According to r2SCAN, a Ga atom (bonded to 6 O; to 5 O without the defect; 3.78 Å from the defect) at an O vacancy holding two H (charge 0; as two H on metals; the missing O was bonded to 3 Ga; nearest metals Ga at 1.7 Å, Ga at 1.9 Å, Ga at 2.1 Å, Ga at 2.9 Å and Ga at 3.2 Å) in non-crystalline Ga$_{2}$O$_{3}$ (remark: not checked against measurements; a learned potential made the glass; with the core hole its sign may differ) has an initial-state Ga 1s binding-energy shift (relative to its element's mean in the defect-free film) of -0.04 eV and an initial-state Ga 1s binding-energy shift (relative to the same atom without the defect) of 0.08 eV.
At the r2SCAN level, a Ga atom (bonded to 4 O; 3.88 Å from the defect) at an O vacancy holding one H (charge +1; as H on metal; the missing O was bonded to 1 In, 1 Ga and 1 Zn; nearest metals In at 1.7 Å, Ga at 2.1 Å, Zn at 2.2 Å, Zn at 2.8 Å and Ga at 3.0 Å) in melt-quenched amorphous InGaZnO$_{4}$ (quench rate 3 K/ps) (remark: not checked against measurements; a learned potential made the glass; without the cell's charged background, about 0.2 eV higher per unit of positive charge; with the core hole its sign may differ) shows an initial-state Ga 1s binding-energy shift (relative to its element's mean in the defect-free film) of -0.01 eV and an initial-state Ga 1s binding-energy shift (relative to the same atom without the defect) of 0.02 eV.
At the r2SCAN level, a Ga atom (bonded to 4 O and 1 H; to 4 O without the defect; 1.99 Å from the defect) at interstitial H (charge -1; as H on metal; nearest metals Ga at 1.7 Å, Ga at 2.0 Å, Ga at 2.2 Å, Ga at 2.7 Å and Ga at 2.9 Å) in amorphous oxide of Ga and Zn in the atomic ratio 5:1 (remark: not checked against measurements; a learned potential made the glass; usually not the lowest form at this charge; without the cell's charged background, about 0.2 eV higher per unit of positive charge; with the core hole its sign may differ) shows an initial-state Ga 1s binding-energy shift (relative to its element's mean in the defect-free film) of -0.26 eV and an initial-state Ga 1s binding-energy shift (relative to the same atom without the defect) of 0.09 eV.
According to r2SCAN, a Ga atom (neighbours O at 1.85, 1.92, 1.93 and 2.03 Å; H at 1.67 Å; nearest metal Zn at 2.84 Å; 1.67 Å from the defect) at interstitial H (charge -1; as H on metal; nearest metals Ga at 1.7 Å, Zn at 1.7 Å, Ga at 2.5 Å, Zn at 2.7 Å and Ga at 3.0 Å) in a-In–Ga–Zn–O with cation ratio In:Ga:Zn = 1:2:1 (remark: not checked against measurements; a learned potential made the glass; usually not the lowest form at this charge; includes a lasting rearrangement of the glass; without the cell's charged background, about 0.2 eV higher per unit of positive charge; with the core hole its sign may differ) has an initial-state Ga 1s binding-energy shift (relative to its element's mean in the defect-free film) of 0.36 eV and an initial-state Ga 1s binding-energy shift (relative to the same atom without the defect) of 0.29 eV.